| Formula | Space group | System | Method | Remark | Result |
|---|---|---|---|---|---|
| 2H-AlN | - | sulfur-gallium pair (S_N–Ga_Al), charge -1, atom: S with 3 Al at 2.21 to 2.24 Å and 1 Ga at 2.44 Å, part of the defect | r2SCAN ΔSCF | such values missed their lab check, which had only other elements | S 2p binding energy minus that of sulfur substituting for nitrogen in charge state +1 -1.22 eV; initial-state component of the S 2p XPS chemical shift, referenced to sulfur substituting for nitrogen in the +1 charge state -1.07 eV; S 2p XPS shift due to final-state effects (referenced to sulfur substituting for nitrogen in the +1 charge state) -0.15 eV |
| beta-Ga2O3 | C2/m | Li on Ga's site next to S on O's site, charge -2, on the O site with 3 Ga at 1.84 to 1.94 Å and the Ga site with 4 O at 1.84 to 1.87 Å, atom: S with 2 Ga at 2.24 Å, 1 Li at 2.27 Å and 2 O at 2.86 to 2.87 Å, part of the defect | HSE06 ΔSCF on r2SCAN geometries | such values missed their lab check, which had only other elements | S 2p binding energy minus that of sulfur substituting for oxygen in charge state 0 -1.62 eV |
| tungstenite (WS₂) | P6₃/mmc | vacancy-tantalum pair (V_S–Ta_W), 2H polytype, at the measured lattice, charge -1, atom: S with 2 W at 2.38 Å and 1 Ta at 2.41 Å, 2.4 Å from the defect | HSE06 ΔSCF on r2SCAN geometries | such values missed their lab check, which had only other elements | S 2p core-level shift (CLS) referenced to the ideal bulk crystal -0.84 eV |
| non-crystalline Al₂O₃ on top of a single MoS₂ monolayer | - | S atom (bonded to 1 O at 1.51 Å and 3 Mo at 2.36 to 2.40 Å; 1.5 Å from the defect's centre; 1.4 Å into the monolayer MoS2 from the interface) at an O dangling bond (backed by two Al) (charge +1; 0.1 Å into the amorphous Al2O3 from the interface) in a stack | r2SCAN ΔSCF on HSE06+D3(BJ) geometries | atoms' shifts narrowly missed their lab check; one small model of the interface; includes a wider rearrangement of the stack; atoms move off their sites; the defect has rebonded away from its first site | change in the same atom's S 2p binding energy on introducing the defect 2.79 eV |